Simulation summary

Cs4CdZnO4 [I222] | r²SCAN | ρ 5.52 g/cc | atomisation energy per atom 2.97 eV per atom
Na2Ca3S4 [R-3m] | r²SCAN | net magnetic moment μ 0.00 μB per atom
hole polaron in MgO strained by +1.3% and +1.3% | VASP (tuned hybrid, single points) | hopping barrier 0.189 eV
Ca3Sb2 [Pnma] | r²SCAN | ΔEf -1.22 eV per atom [experimental value: Ca3Sb2 (hexagonal, P-3m1): formation enthalpy -728 kJ/mol (298 K)]
Tl2Sn3O7 [P-1] | r²SCAN | ΔEf -1.52 eV per atom
CsCl-type MgRh (110) | r²SCAN | electron work function 4.33 eV
TlAl4As3S2 [P-4m2] | r2SCAN+rVV10 | ΔEf -0.73 eV per atom
ScCu4Al8 [I4/mmm], interstitial hydrogen atom (H_i) | r²SCAN | binding energy of a single interstitial H atom -0.69 eV | effective volume of one added hydrogen atom 2.7 Å^3 | net spin moment change of the simulation cell after inserting one hydrogen atom 0.00 Bohr magnetons
LiYTe2 [P-3m1] | r2SCAN+rVV10 | ρ 5.15 g/cc | atomisation energy per atom 4.28 eV per atom
Pb2CdF6 [C2/c], element: F, temperature: 800, vacancies: 0 | PET-MAD corrected by r2SCAN, by classical dynamics | log₁₀ D*_F (800 K, perfect crystal, MD with DFT-corrected potential, value or upper limit) -4.97 cm²/s | log₁₀ σ_F (ionic, 800 K, perfect crystal, value or upper limit) 0.24 log₁₀ of S/cm | Arrhenius barrier E_act for F diffusion in the ideal crystal, by MD with a DFT-corrected force field 0.29 eV
Tl2ZnTe2 [P-4m2] | HSE06+D3 | mean atomic volume 30.0 A^3/atom
LiAgO2 [C2/m] | r2SCAN+rVV10 | net magnetic moment μ 0.00 μB per atom